1. beta-WB, uniaxial strain ∥ [010]: -1.6%: PBEsol average DOS within approximately ±0.2 eV of the Fermi level 0.386 states/eV per atom, Fermi velocity averaged over the Fermi surface 6.671 10⁵ m/s, strain energy Es 3.206 meV per atom, longitudinal stress in uniaxial tension (+) or compression (−) -6.674 GPa
2. NiCu6 (R-3m): LDA average DOS within approximately ±0.2 eV of the Fermi level 0.373 states/eV per atom
3. AlCu3Ru (I4mm), lattice fixed to that of CoCu3Al: PBEsol+SOC average DOS within approximately ±0.2 eV of the Fermi level 0.669 states/eV per atom
4. Pb2SiC (R3m), at 1.5 gigapascals: HSE06 average DOS within approximately ±0.2 eV of the Fermi level 0.234 states/eV per atom
5. TaBa2O4 (I4/mmm), uniaxial strain ∥ [001]: +0.8%: r2SCAN average DOS within approximately ±0.2 eV of the Fermi level 0.306 states/eV per atom, strain energy Es 0.593 meV per atom, longitudinal stress in uniaxial tension (+) or compression (−) 1.301 GPa
6. La4Ga2O (I4/mmm): MGGAC average DOS within approximately ±0.2 eV of the Fermi level 0.604 states/eV per atom
7. In3ZnCo4 (P4/mmm): LDA average DOS within approximately ±0.2 eV of the Fermi level 0.687 states/eV per atom
8. Al6CuRu2 (C2/m), uniaxial strain ∥ [100]: +2.4%: LDA average DOS within approximately ±0.2 eV of the Fermi level 0.218 states/eV per atom
9. ThCr2Si2-type BaPd2As2 (I4/mmm), at 3 GPa: r2SCAN average DOS within approximately ±0.2 eV of the Fermi level 0.414 states/eV per atom
10. Zn4Ag3CuLi (Imm2): r2SCAN+SOC average DOS within approximately ±0.2 eV of the Fermi level 0.256 states/eV per atom
11. Cu2NiTi (F-43m): HSE06 average DOS within approximately ±0.2 eV of the Fermi level 0.628 states/eV per atom, Fermi velocity averaged over the Fermi surface 4.600 10⁵ m/s, total-energy difference E − E_P4/nmm 85.88 meV per atom
12. AlNiRhMn (Pmmm): PBEsol average DOS within approximately ±0.2 eV of the Fermi level 0.389 states/eV per atom, Fermi velocity averaged over the Fermi surface 4.548 10⁵ m/s, degree of spin polarisation around EF 9.83 %, largest on-site spin moment 3.476 Bohr magnetons, magnetocrystalline anisotropy energy E_MCA (positive favors an easy axis) -0.092 meV per atom, MAE per unit volume (positive for easy-axis anisotropy) -1.168 MJ/m³
13. RuIrMnTi (P42/mmc): PBEsol average DOS within approximately ±0.2 eV of the Fermi level 0.499 states/eV per atom, degree of spin polarisation around EF 46.26 %, G_VRH 113.2 GPa, Hill Young's modulus EH 293.6 GPa, second-order elastic constant C11 395.4 GPa, second-order elastic constant C12 119.7 GPa
14. Pd5YSe (P4/mmm), lattice fixed to that of YPd5Te: PBEsol average DOS within approximately ±0.2 eV of the Fermi level 0.485 states/eV per atom
15. PdIr3 (Pmmn): PBEsol+SOC average DOS within approximately ±0.2 eV of the Fermi level 1.432 states/eV per atom
16. PtNiSi2 (Pmn21): BEEF-vdW average DOS within approximately ±0.2 eV of the Fermi level 0.276 states/eV per atom
17. TiK2N2 (P-3m1), biaxial ε∥ = -2.4%, (0001) plane: MS-PBEl average DOS within approximately ±0.2 eV of the Fermi level 0.428 states/eV per atom
18. Ag3BiO4 (P-43m): r2SCAN+D3(BJ) average DOS within approximately ±0.2 eV of the Fermi level 0.433 states/eV per atom
19. Ti3S3Se2Te (P3m1): r2SCAN+D3(BJ) average DOS within approximately ±0.2 eV of the Fermi level 0.283 states/eV per atom
20. ScRu2Sb2 (I4/mmm): LDA average DOS within approximately ±0.2 eV of the Fermi level 0.576 states/eV per atom
21. TaMoSi (P-62m): LDA average DOS within approximately ±0.2 eV of the Fermi level 0.368 states/eV per atom
22. HfZrTi2V2Ru2 (P-4m2), on the lattice of HfZrTi2Mn2Ru2: PBEsol average DOS within approximately ±0.2 eV of the Fermi level 1.260 states/eV per atom, degree of spin polarisation around EF -21.91 %, G_VRH 72.07 GPa, Hill Young's modulus EH 192.0 GPa, second-order elastic constant C11 282.8 GPa, second-order elastic constant C12 155.2 GPa
23. Y3Ru2Zn4 (C2/m): optB88-vdW average DOS within approximately ±0.2 eV of the Fermi level 0.592 states/eV per atom
24. CdFe5 (Cmmm), lattice fixed to that of Fe5Zn: BEEF-vdW average DOS within approximately ±0.2 eV of the Fermi level 0.767 states/eV per atom, degree of spin polarisation around EF -13.41 %, largest on-site spin moment 2.326 Bohr magnetons